Calculated properties

## hexagonal Ti₄VMoC₃N₃ (space group P6₃/mmc)
r2SCAN results
modulus of rigidity (G): 213 GPa
E: 518 GPa

## Al6WO12 (space group R-3), (0001) surface
r2SCAN results
ionization potential (IP): 7.14 eV